Simulation summary

Crystal	System	Method	Remark	Forward intrinsic coercive field (maximum-slope estimate from the switching path) [MV/cm]	Intrinsic coercive field for backward switching, from the steepest slope of the energy path [MV/cm]
polar orthorhombic Hf<sub>0.5</sub>Zr<sub>0.5</sub>O<sub>2</sub> (space group Pca2_1) with 3.12% of the cations replaced by Ge and 3.12% by Ti	stress-free, one quasi-random Hf15Zr15GeTiO64 cell, uniform polarization reversal with oxygen crossing the cation planes, through Pbcm	r2SCAN meta-GGA	the same calculation in r2SCAN+rVV10 missed its lab check; real films switch at far lower fields	16.9	16.7
ferroelectric orthorhombic ZrO<sub>2</sub> (space group Pca21) with 1.56% of the anion sites occupied by N and 1.56% by H	stress-free, Zr32O62NH cell, uniform polarization reversal with oxygen crossing the cation planes, through Pbcm	GGA-PBEsol	the same calculation in r2SCAN+rVV10 missed its lab check; real films switch at far lower fields	14.6	14.7
polar orthorhombic (Pca21) Hf0.5Zr0.5O2 with Ca on 6.25% of the cation sites and compensating vacancies on 3.12% of the O sites	(001) film at -2% biaxial strain, one quasi-random Hf15Zr15Ca2O62 cell, uniform polarization reversal with oxygen crossing the cation planes, through Pbcm	r2SCAN+rVV10	this method missed its lab check; real films switch at far lower fields	19.7	19.5
La-doped polar orthorhombic ZrO<sub>2</sub> (Pca2₁) with La on 6.25% of cation sites and charge-compensating vacancies on 1.56% of O sites	(001) film at +1% biaxial strain, one quasi-random Zr30La2O63 cell, uniform polarization reversal with oxygen crossing the cation planes, through Pbcm	DFT-LDA	the same calculation in r2SCAN+rVV10 missed its lab check; real films switch at far lower fields	14.5	14.3